Simulation summary

Compound, Symmetry, Functional, Remark, CBM effective mass [m0]
Zn2CdCa3N2As2, Pm, r2SCAN meta-GGA, -, 0.12
AuBa2S2Cl, C2/m, GGA-PBEsol, "doubtful: the cells may differ in a second way, such as a distortion that only some of them made, so their differences needn't come from the stated change", 1.06
Cs2K2Mg4SbAs3, I4mm, HSE06 hybrid DFT, -, 0.17
GaAl3Ge4Se4, Pm, rVV10, doubtful: the gap is so narrow that the bands may be inverted, 0.06